Calculated properties

| formula | case | theory | remark | result |
|---|---|---|---|---|
| non-crystalline HfO2 carrying 6.7 OH per nm² of surface | surface O atom (bonded to Hf, and to Mo of the adsorbate; level with the adsorbate-free surface's top heavy atom) beside the adsorbed product of the step O-H* + MoO2Cl2 → O-MoO2Cl* + HCl, adsorbed at an areal density of 0.84/nm² | PBEsol ΔSCF on r²SCAN+rVV10 geometries | its lab check passed, but had no case like this; one small patch, and a learned potential made the glass; the product may have lower forms | core-level O 1s binding energy (from the vacuum level of the adsorbate-free surface, calibrated to one measured line) 535.62 eV; core-level O 1s binding-energy shift (relative to the substrate's own line) 1.11 eV |
| non-crystalline In-Zn oxide of metal composition In:Zn = 1:5 | O atom (bonded to 4 Zn at 1.96 to 2.08 Å), defect-free, melt-quenched sample 2 | HSE06 on r²SCAN geometries | such values missed their lab check; a learned potential made the glass; the sign means little, as η is near 1 | quadrupole coupling C_Q of ¹⁷O -2.22 MHz |
| Si(100)-(2×1), with one F on each dimer atom | etch step (*O)2(*SiF)SiF + HF(g) → (*O)(*SiF)SiF2 + *OH (HF breaking the Si-O back bond; O inserted in two of its back bonds), 1.18 nm² cell | rev-vdW-DF2//r²SCAN+rVV10 | not checked against measurements | adsorption energy before reaction (negative if bound) -0.30 eV; reaction energy (from the separated reactants to the product) -0.59 eV |
| β-Si3N4(0001) surface with 6.0 NH2 and 6.0 NH groups per nm² | F atom (bonded to C; 2.2 Å above the adsorbate-free surface's top heavy atom; one of 3 alike) of intact adsorbed hexafluoroacetylacetone (enol), adsorbed at an areal density of 0.67/nm² | PBEsol ΔSCF on r²SCAN+rVV10 geometries | its lab check passed, but had no case like this; at best metastable, as a reacted form is lower | core-level F 1s binding energy (from the vacuum level of the adsorbate-free surface, calibrated to one measured line) 691.22 eV |